Computed values

crystal & space group & system & functional & remark & result \\
\hline
rearranged form of amorphous SiO2 with OH, then modified (added HF: 5.5 per nm²) & - & recoil ejection of SiF3 from the surface, kick along the outward normal to the group SiF3 as a whole, which has 2 Si-O bonds to the surface and whose Si lies 1.77 Å below the highest atom, 1.45 nm² cell at 0 K & r²SCAN molecular dynamics & not checked against measurements; a learned potential made the glass & outward kinetic energy left to the SiF3 once it has escaped (estimated after a recoil of 23.74 eV) 4.34 eV; outward kinetic energy left to the SiF3 once it has escaped (estimated after a recoil of 24.99 eV) 6.62 eV \\
Ta at the coincidence interface of Rh(111) with N-terminated wurtzite AlN(000-1) & - & one solute atom per 0.75 nm², matched at 4:3 surface cells, rotated by 30°, AlN strained by -0.1% and -0.1% & RPBE & the same calculation in r2SCAN missed its lab check; an idealized interface, with no sites tried inside the AlN; includes a transfer of charge that parted faces wouldn't have & Rice-Wang change in the work of separation per solute atom (negative if embrittling) (solute on the AlN fracture surface) -1.25 eV \\
reaction SiN(CH3)2* + H* → HN(CH3)2* + Si* on Sc/Si-terminated ScSi(010) (axes c < a < b) & - & - & harmonic transition-state theory on rev-vdW-DF2 & this method missed its lab check on barriers; a lower path, on which other bonds change too, may exist & log10 of the forward rate constant in s⁻¹ (200 °C, per site at unit coverages) -6.1; log10 of the forward rate constant in s⁻¹ (300 °C, per site at unit coverages) -2.7; log10 of the forward rate constant in s⁻¹ (400 °C, per site at unit coverages) -0.3; log10 of the backward rate constant in s⁻¹ (300 °C, per site at unit coverages) -2.5 \\
zirconium segregated at the Mo(110)∥Si-terminated 3C-SiC(111) coincidence interface & - & one solute atom per 0.84 nm², matched at 6:5 surface cells, rotated by 19.5°, SiC strained by 2.3% and 0.2% & RPBE & the same calculation in r2SCAN missed its lab check; an idealized interface, with no sites tried inside the SiC; includes a transfer of charge that parted faces wouldn't have & Rice-Wang change in the work of separation per solute atom (negative if embrittling) (solute on the SiC fracture surface) 0.62 eV \\
bare Cu(111) & - & surface Cu atom (bonded to 9 Cu, and to W of the adsorbate; 0.1 Å below the adsorbate-free surface's top heavy atom; one of 2 alike) beside the adsorbed product of the step W(CO)5* → W(CO)4* + CO* (earlier: W(CO)6 dissociates at its bond to CO), coverage 1.14 per nm² & r²SCAN+rVV10 & the product may have lower forms & shortest bond length Cu-Cu 2.44 Å; longest bond length Cu-Cu 2.67 Å; bond length Cu-W (to the adsorbate) 2.63 Å \\
RP-phase Ba₅Hf₄O₁₃ & - & stress-free, space group I4/mmm, the ideal Ruddlesden-Popper cell's axes a ≤ b & DFT-PBEsol & the same calculation in PBEsol on the r2SCAN+rVV10 structure missed its lab check; its symmetry isn't settled & optical permittivity along a 4.61; optical permittivity along b 4.61; optical permittivity along c 4.64 \\
wurtzite ZnO doped with Sn (2.08% of cation sites), charge-compensated by cation vacancies (2.08% of cation sites) & - & stress-free, one quasi-random Zn46SnO48 cell, single domain & hybrid DFT (HSE06) & not checked against measurements & piezoelectric constant e33 1.29 C/m²; piezoelectric constant e31 -0.47 C/m²; piezoelectric constant e15 -0.40 C/m²; piezoelectric constant e31,f of a clamped film -1.11 C/m² \\
polar o-HfO₂ co-doped on the cation sublattice with Al (3.12%) and P (3.12%) & - & stress-free, one quasi-random Hf30AlPO64 cell, single domain, axis 1 the long one and 3 along the polarization as counted from fluorite & DFT (LDA) & not checked against measurements; a more distorted form of the stress-free polar phase is lower & elastic constant C11 368 GPa; elastic constant C22 374 GPa; elastic constant C33 381 GPa; elastic constant C23 135 GPa; elastic constant C13 122 GPa; elastic constant C12 144 GPa \\
zinc-blende GaAs & F-43m & O on As's site next to Si on Ga's site, charge -1, spin 1/2, about Cs symmetry, nucleus: O with 1 Si at 1.60 Å and 1 Ga at 1.95 Å, part of the defect, 2.95 Å from the atom with the most spin & hybrid DFT (HSE06) & this charge is never the stable one; rough, as it's sensitive to the k-mesh & isotropic ¹⁷O hyperfine coupling a -2.99 MHz; axial ¹⁷O hyperfine coupling b (A∥ = a + 2b) -2.33 MHz \\
(10-10) face of AlN with no preadsorbed species & - & etch step SF4(g) → 2 F (each on 1 Al) + SF2 (on 1 N), with the surface's Al-N formed, and Al-N parted (SF4 breaking its S-F bond), 0.93 nm² cell & RPBE//r²SCAN+rVV10 & not checked against measurements; crowded by its periodic images & reaction energy (from the separated reactants to the product) -4.77 eV \\
the reactant complex of the gas-phase oxidative addition RuH2(PF3)3 + NH3 → RuH3(NH2)(PF3)3 & - & singlet & PW6B95-D3(BJ)//ωB97X-D3(BJ) & not checked against measurements & enthalpy at 298 K relative to the separated reactants -125.0 kJ/mol \\
shorted capacitor of tetragonal (P4mm) BaTiO₃ (001) on SrO-ended SrRuO₃(001) and under Au(001) & - & 17 cation planes thick, ending in TiO2, cubic perovskite SrRuO3 and fcc Au strained to fit the film, abrupt single-domain model, polarized away from the top interface, planes counted from the interface that the polarization points away from & r²SCAN+rVV10 & not checked against measurements & mean cation Bader charge in cation plane 1 2.24 e; mean cation Bader charge in cation plane 2 1.57 e; mean cation Bader charge in cation plane 3 2.30 e; mean cation Bader charge in cation plane 4 1.56 e; mean cation Bader charge in cation plane 5 2.30 e; mean cation Bader charge in cation plane 6 1.56 e \\